Computed values

Formula & Symmetry & System & Method & Result \\
\hline
tetragonal ordered CdTe0.8S0.2 & I-4, no. 82 & temperature: 600, bands: hse06, carriers: electrons, doping: 19 & AMSET without the carriers' screening of phonons (r²SCAN's bands fitted to HSE06's, with spin-orbit coupling) & AMSET thermopower at n = 10¹⁹ cm⁻³ and T = 600 K -135 uV/K; (S²σ)_max (n-type, T = 600 K, AMSET) 4.1 μW/(cm K²); AMSET-calculated best-axis power factor (PF) at 600 K, maximized over electron concentration 4.2 μW/(cm K²); best-to-worst-axis S²σ ratio at 600 K from AMSET, at the electron concentration that maximizes the best-axis S²σ 1.0; peak n-type ZT at 600 K with an assumed lattice thermal conductivity 0.21 \\
tetragonal ordered Hg0.25Zn0.75Te & I-42m, no. 121 & temperature: 600, bands: hse06, carriers: electrons, doping: 19 & AMSET without the carriers' screening of phonons (r²SCAN's bands fitted to HSE06's, with spin-orbit coupling) & AMSET thermopower at n = 10¹⁹ cm⁻³ and T = 600 K -129 uV/K \\
tetragonal ordered Mg0.25Cd0.5Zn0.25Se & I-42m, no. 121 & temperature: 600, bands: hse06, carriers: electrons, doping: 19 & AMSET without the carriers' screening of phonons (r²SCAN's bands fitted to HSE06's, with spin-orbit coupling) & AMSET thermopower at n = 10¹⁹ cm⁻³ and T = 600 K -165 uV/K; (S²σ)_max (n-type, T = 600 K, AMSET) 3.7 μW/(cm K²); AMSET-calculated best-axis power factor (PF) at 600 K, maximized over electron concentration 3.7 μW/(cm K²); best-to-worst-axis S²σ ratio at 600 K from AMSET, at the electron concentration that maximizes the best-axis S²σ 1.1; peak n-type ZT at 600 K with an assumed lattice thermal conductivity 0.19 \\
monoclinic AsSe2 & P2_1, no. 4 & - & AMSET without the carriers' screening of phonons (r²SCAN's bands fitted to HSE06's, with spin-orbit coupling) & AMSET thermopower at n = 10¹⁹ cm⁻³ and T = 600 K -366 uV/K; Fröhlich scattering rate for electrons in the pristine material at 600 K 110.3 per ps; POP share of the total electron scattering rate at 600 K (pure crystal) 90 % \\
rucklidgeite (PbBi2Te4) & R-3m & - & AMSET without the carriers' screening of phonons (r²SCAN's bands fitted to HSE06's, with spin-orbit coupling) & AMSET thermopower at n = 10¹⁹ cm⁻³ and T = 600 K -145 uV/K; Fröhlich scattering rate for electrons in the pristine material at 600 K 70.9 per ps; POP share of the total electron scattering rate at 600 K (pure crystal) 92 %; electrical conductivity at an electron concentration of 10¹⁹ cm⁻³ and 600 K (AMSET) 233 S/cm \\
chalcopyrite CuGaSe2 & I-42d & - & AMSET without the carriers' screening of phonons (r²SCAN's bands fitted to HSE06's, with spin-orbit coupling) & AMSET thermopower at n = 10¹⁹ cm⁻³ and T = 600 K -142 uV/K; Fröhlich scattering rate for electrons in the pristine material at 600 K 29.2 per ps; POP share of the total electron scattering rate at 600 K (pure crystal) 93 % \\
monoclinic bismuth scandium telluride (BiScTe3) & P2/m, no. 10 & temperature: 600, bands: hse06, carriers: electrons, doping: 19 & AMSET without the carriers' screening of phonons (r²SCAN's bands fitted to HSE06's, with spin-orbit coupling) & AMSET thermopower at n = 10¹⁹ cm⁻³ and T = 600 K -309 uV/K; (S²σ)_max (n-type, T = 600 K, AMSET) 10.2 μW/(cm K²); AMSET-calculated best-axis power factor (PF) at 600 K, maximized over electron concentration 19.7 μW/(cm K²); best-to-worst-axis S²σ ratio at 600 K from AMSET, at the electron concentration that maximizes the best-axis S²σ 35.3; peak n-type ZT at 600 K with an assumed lattice thermal conductivity 0.40 \\
rhombohedral Bi2TeS2 & R-3m, no. 166 & temperature: 600, bands: hse06, carriers: electrons, doping: 19 & AMSET without the carriers' screening of phonons (r²SCAN's bands fitted to HSE06's, with spin-orbit coupling) & AMSET thermopower at n = 10¹⁹ cm⁻³ and T = 600 K -197 uV/K; (S²σ)_max (n-type, T = 600 K, AMSET) 4.4 μW/(cm K²); AMSET-calculated best-axis power factor (PF) at 600 K, maximized over electron concentration 6.5 μW/(cm K²); best-to-worst-axis S²σ ratio at 600 K from AMSET, at the electron concentration that maximizes the best-axis S²σ 27.7; peak n-type ZT at 600 K with an assumed lattice thermal conductivity 0.23 \\
tetragonal ordered Mg0.5Hg0.5Te & I-42d, no. 122 & temperature: 600, bands: hse06, carriers: electrons, doping: 19 & AMSET without the carriers' screening of phonons (r²SCAN's bands fitted to HSE06's, with spin-orbit coupling) & AMSET thermopower at n = 10¹⁹ cm⁻³ and T = 600 K -149 uV/K; (S²σ)_max (n-type, T = 600 K, AMSET) 3.0 μW/(cm K²); AMSET-calculated best-axis power factor (PF) at 600 K, maximized over electron concentration 3.1 μW/(cm K²); best-to-worst-axis S²σ ratio at 600 K from AMSET, at the electron concentration that maximizes the best-axis S²σ 1.1; peak n-type ZT at 600 K with an assumed lattice thermal conductivity 0.16 \\
Sr2La2O5 & C2/c & temperature: 600, bands: hse06, carriers: electrons, doping: 19 & AMSET without the carriers' screening of phonons (r²SCAN's bands fitted to HSE06's, with spin-orbit coupling) & AMSET thermopower at n = 10¹⁹ cm⁻³ and T = 600 K -318 uV/K; (S²σ)_max (n-type, T = 600 K, AMSET) 1.5 μW/(cm K²); AMSET-calculated best-axis power factor (PF) at 600 K, maximized over electron concentration 2.6 μW/(cm K²); best-to-worst-axis S²σ ratio at 600 K from AMSET, at the electron concentration that maximizes the best-axis S²σ 9.1; peak n-type ZT at 600 K with an assumed lattice thermal conductivity 0.08 \\
orthorhombic ordered Mg0.5Cd0.5Se & Pna2_1, no. 33 & temperature: 600, bands: hse06, carriers: electrons, doping: 19 & AMSET without the carriers' screening of phonons (r²SCAN's bands fitted to HSE06's, with spin-orbit coupling) & AMSET thermopower at n = 10¹⁹ cm⁻³ and T = 600 K -183 uV/K; (S²σ)_max (n-type, T = 600 K, AMSET) 3.2 μW/(cm K²); AMSET-calculated best-axis power factor (PF) at 600 K, maximized over electron concentration 3.4 μW/(cm K²); best-to-worst-axis S²σ ratio at 600 K from AMSET, at the electron concentration that maximizes the best-axis S²σ 1.1; peak n-type ZT at 600 K with an assumed lattice thermal conductivity 0.16 \\
tetragonal Ga2SiTe & P-4m2, no. 115 & temperature: 600, bands: hse06, carriers: electrons, doping: 19 & AMSET without the carriers' screening of phonons (r²SCAN's bands fitted to HSE06's, with spin-orbit coupling) & AMSET thermopower at n = 10¹⁹ cm⁻³ and T = 600 K -269 uV/K; (S²σ)_max (n-type, T = 600 K, AMSET) 22.9 μW/(cm K²); AMSET-calculated best-axis power factor (PF) at 600 K, maximized over electron concentration 25.6 μW/(cm K²); best-to-worst-axis S²σ ratio at 600 K from AMSET, at the electron concentration that maximizes the best-axis S²σ 1.2; peak n-type ZT at 600 K with an assumed lattice thermal conductivity 0.68 \\
monoclinic ordered MgGe0.5Si0.5N2 & Pc, no. 7 & temperature: 600, bands: hse06, carriers: electrons, doping: 19 & AMSET without the carriers' screening of phonons (r²SCAN's bands fitted to HSE06's, with spin-orbit coupling) & AMSET thermopower at n = 10¹⁹ cm⁻³ and T = 600 K -204 uV/K; (S²σ)_max (n-type, T = 600 K, AMSET) 3.0 μW/(cm K²); AMSET-calculated best-axis power factor (PF) at 600 K, maximized over electron concentration 3.1 μW/(cm K²); best-to-worst-axis S²σ ratio at 600 K from AMSET, at the electron concentration that maximizes the best-axis S²σ 1.0; peak n-type ZT at 600 K with an assumed lattice thermal conductivity 0.16 \\
stannite Cu2CdSiTe4 & - & - & AMSET without the carriers' screening of phonons (r²SCAN's bands fitted to HSE06's, with spin-orbit coupling) & AMSET thermopower at n = 10¹⁹ cm⁻³ and T = 600 K -289 uV/K; Fröhlich scattering rate for electrons in the pristine material at 600 K 31.2 per ps \\
tetragonal silver cadmium aluminum telluride (AgCdAlTe3) & I-42d, no. 122 & temperature: 600, bands: hse06, carriers: electrons, doping: 19 & AMSET without the carriers' screening of phonons (r²SCAN's bands fitted to HSE06's, with spin-orbit coupling) & AMSET thermopower at n = 10¹⁹ cm⁻³ and T = 600 K -150 uV/K \\
tetragonal sodium lanthanum selenide (NaLaSe4) & P4/nbm, no. 125 & temperature: 600, carriers: electrons, doping: 19 & AMSET, without screening, in r²SCAN with spin-orbit coupling & AMSET thermopower at n = 10¹⁹ cm⁻³ and T = 600 K -543 uV/K \\
tetragonal silver zinc indium sulfide (AgZn2InS4) & I-4, no. 82 & temperature: 600, bands: hse06, carriers: electrons, doping: 19 & AMSET without the carriers' screening of phonons (r²SCAN's bands fitted to HSE06's, with spin-orbit coupling) & AMSET thermopower at n = 10¹⁹ cm⁻³ and T = 600 K -185 uV/K; (S²σ)_max (n-type, T = 600 K, AMSET) 3.9 μW/(cm K²); AMSET-calculated best-axis power factor (PF) at 600 K, maximized over electron concentration 4.0 μW/(cm K²); best-to-worst-axis S²σ ratio at 600 K from AMSET, at the electron concentration that maximizes the best-axis S²σ 1.1; peak n-type ZT at 600 K with an assumed lattice thermal conductivity 0.20 \\
rhombohedral BiGeTe3 & R-3, no. 148 & temperature: 600, bands: hse06, carriers: electrons, doping: 19 & AMSET without the carriers' screening of phonons (r²SCAN's bands fitted to HSE06's, with spin-orbit coupling) & AMSET thermopower at n = 10¹⁹ cm⁻³ and T = 600 K -133 uV/K; (S²σ)_max (n-type, T = 600 K, AMSET) 4.6 μW/(cm K²); AMSET-calculated best-axis power factor (PF) at 600 K, maximized over electron concentration 6.7 μW/(cm K²); best-to-worst-axis S²σ ratio at 600 K from AMSET, at the electron concentration that maximizes the best-axis S²σ 13.2; peak n-type ZT at 600 K with an assumed lattice thermal conductivity 0.22 \\
trigonal hafnium selenide (HfSe2) & P-3m1, no. 164 & temperature: 600, bands: hse06, carriers: electrons, doping: 19 & AMSET without the carriers' screening of phonons (r²SCAN's bands fitted to HSE06's, with spin-orbit coupling) & AMSET thermopower at n = 10¹⁹ cm⁻³ and T = 600 K -456 uV/K; (S²σ)_max (n-type, T = 600 K, AMSET) 28.2 μW/(cm K²); AMSET-calculated best-axis power factor (PF) at 600 K, maximized over electron concentration 42.3 μW/(cm K²); best-to-worst-axis S²σ ratio at 600 K from AMSET, at the electron concentration that maximizes the best-axis S²σ 47.6; peak n-type ZT at 600 K with an assumed lattice thermal conductivity 0.77 \\
kesterite Ag2ZnSnTe4 & - & - & AMSET without the carriers' screening of phonons (r²SCAN's bands fitted to HSE06's, with spin-orbit coupling) & AMSET thermopower at n = 10¹⁹ cm⁻³ and T = 600 K -204 uV/K; Fröhlich scattering rate for electrons in the pristine material at 600 K 25.8 per ps \\
tetragonal mercury beryllium telluride (HgBeTe2) & I-42d, no. 122 & - & AMSET without the carriers' screening of phonons (r²SCAN's bands fitted to HSE06's, with spin-orbit coupling) & AMSET thermopower at n = 10¹⁹ cm⁻³ and T = 600 K -388 uV/K; Fröhlich scattering rate for electrons in the pristine material at 600 K 132.7 per ps; POP share of the total electron scattering rate at 600 K (pure crystal) 91 %; electrical conductivity at an electron concentration of 10¹⁹ cm⁻³ and 600 K (AMSET) 52 S/cm \\
zinc blende MgTe & - & temperature: 600, bands: hse06, carriers: electrons, doping: 19 & AMSET without the carriers' screening of phonons (r²SCAN's bands fitted to HSE06's, with spin-orbit coupling) & AMSET thermopower at n = 10¹⁹ cm⁻³ and T = 600 K -195 uV/K; (S²σ)_max (n-type, T = 600 K, AMSET) 6.3 μW/(cm K²); AMSET-calculated best-axis power factor (PF) at 600 K, maximized over electron concentration 6.3 μW/(cm K²); best-to-worst-axis S²σ ratio at 600 K from AMSET, at the electron concentration that maximizes the best-axis S²σ 1.0; peak n-type ZT at 600 K with an assumed lattice thermal conductivity 0.20 \\
MgHg2S3 & Imm2 & temperature: 600, bands: hse06, carriers: electrons, doping: 19 & AMSET without the carriers' screening of phonons (r²SCAN's bands fitted to HSE06's, with spin-orbit coupling) & AMSET thermopower at n = 10¹⁹ cm⁻³ and T = 600 K -173 uV/K; (S²σ)_max (n-type, T = 600 K, AMSET) 2.7 μW/(cm K²); AMSET-calculated best-axis power factor (PF) at 600 K, maximized over electron concentration 2.9 μW/(cm K²); best-to-worst-axis S²σ ratio at 600 K from AMSET, at the electron concentration that maximizes the best-axis S²σ 1.1; peak n-type ZT at 600 K with an assumed lattice thermal conductivity 0.14 \\
cubic ordered GaAs0.875P0.125 & F-43m, no. 216 & - & AMSET without the carriers' screening of phonons (r²SCAN's bands fitted to HSE06's, with spin-orbit coupling) & AMSET thermopower at n = 10¹⁹ cm⁻³ and T = 600 K -113 uV/K; Fröhlich scattering rate for electrons in the pristine material at 600 K 11.5 per ps; POP share of the total electron scattering rate at 600 K (pure crystal) 91 %; electrical conductivity at an electron concentration of 10¹⁹ cm⁻³ and 600 K (AMSET) 899 S/cm \\